Computed values

fluorinated bixbyite Y2O3(111), with 9.3 F per nm², etch step *YF2 + HCl(g) → *YF2-Cl + H (on 1 O) (HCl splitting its H-Cl bond), at a site with one Y that starts bonded to O at 2.20, O at 2.22, O at 2.28, O at 2.33, F at 2.29 and F at 2.38 Å, 1.94 nm² cell by RPBE//r2SCAN+rVV10 (remark: not checked against measurements; the surface has many forms, and lower ones may exist) -> reactant adsorption energy (negative if bound) 0.03 eV, reaction energy ΔEr (product relative to isolated reactants) -0.93 eV
Ge(100)-(2×1):H with one H per dimer atom, etch step (*Ge)2(*GeH)GeBr + HF(g) → (*Ge)2GeBrF + *GeH2 (HF breaking the Ge-Ge dimer bond), periodic slab with a lateral area of 1.28 nm² by rev-vdW-DF2//r2SCAN+rVV10 (remark: not checked against measurements) -> reactant adsorption energy (negative if bound) -0.33 eV, reaction energy ΔEr (product relative to isolated reactants) -0.30 eV
Si(110) with a monolayer of H (one on each outermost Si atom), etch step (*Si)(*SiH)2Si• + HBr(g) → (*Si)(*SiH)2SiBr + H(g) (the dangling bond taking Br from HBr), periodic slab with a lateral area of 1.25 nm² by HSE06-D3(BJ)//r2SCAN+rVV10 with a CCSD(T) cluster correction (remark: not checked against measurements) -> reactant adsorption energy (negative if bound) -0.13 eV, energy of the separated products relative to the separated reactants 0.23 eV, relative energy of the adsorbed product state (separated reactants = 0) 0.23 eV, desorption energy of the gas-phase product 0.00 eV
Si₀.₅Ge₀.₅(100)(2×1) with two H per dimer (one on each atom), etch step (*Ge)2(*SiH)Ge• + HCl(g) → (*Ge)2(*SiH)GeCl + H(g) (the dangling bond taking Cl from HCl), periodic slab with a lateral area of 1.22 nm² by RPBE//r2SCAN+rVV10 (remark: not checked against measurements; one random arrangement of the alloy) -> reactant adsorption energy (negative if bound) 0.08 eV, energy of the separated products relative to the separated reactants 1.04 eV, relative energy of the adsorbed product state (separated reactants = 0) 1.08 eV, desorption energy of the gas-phase product -0.04 eV
β-Si₃N₄(0001) with a NH₂ coverage of 6.0 nm⁻² and a NH coverage of 6.0 nm⁻², etch step (*N)2(*NH)SiF + HCl(g) → (*N)(*NH)SiClF + *NH (HCl breaking the Si-N back bond (to *N)), lateral cell area of 1.50 nm² by RPBE//r2SCAN+rVV10 (remark: not checked against measurements; a proton is already shared or passed in the adsorbed state) -> adsorption energy before reaction (negative if bound) -0.52 eV
α-cristobalite SiO₂(101) at a hydroxyl coverage of 4.9 nm⁻² (one OH per silanol Si), reaction O-H* + SiHMe3 → O-SiMe3* + H2 (first ligand exchange), periodic cell with a 1.63 nm² cross section by rev-vdW-DF2//r2SCAN+rVV10 (remark: not checked against measurements) -> reactant adsorption energy (negative if bound) -0.40 eV, energy of the separated products relative to the separated reactants -1.30 eV, relative energy of the adsorbed product state before desorption (separated reactants = 0) -1.38 eV, desorption energy of the gas-phase product 0.08 eV
amorphous Al₂O₃ with 7.2 F/nm², ligand transfer F* + HI → I* + HF, which hands I to a top Al atom (originally bonded to 2 O and 2 F), lateral cell area of 1.11 nm² by rev-vdW-DF2//r2SCAN+rVV10 (remark: not checked against measurements; one patch of a glass that a learned potential made; the surface is metastable, as it has a lower form) -> adsorption energy before reaction (negative if bound) -0.52 eV, net reaction energy including product desorption, relative to the separated reactants 0.38 eV, reaction energy with products still adsorbed, relative to the separated reactants 0.18 eV, product desorption energy 0.20 eV
bare (1̄11)-oriented monoclinic ZrO₂ surface, etch step Br2(g) → Br (on 1 O) + Br (on 1 Zr) (Br2 breaking its Br-Br bond), periodic slab with a lateral area of 1.33 nm² by rev-vdW-DF2//r2SCAN+rVV10 (remark: not checked against measurements) -> reactant adsorption energy (negative if bound) -0.82 eV, reaction energy ΔEr (product relative to isolated reactants) -0.49 eV
Ge(001)-2x1:H, reaction GeH3SiH3(g) + H* → GeH3* + SiH4(g) (exchange with a surface group; the two bonds swap partners) at a surface Sn atom next to Ge, 2.56 nm² slab cell by r2SCAN+rVV10 (remark: not checked against measurements) -> adsorption energy before reaction (negative if bound) -0.35 eV, reaction energy for the lowest-energy site found, between separated reactants and separated products -0.51 eV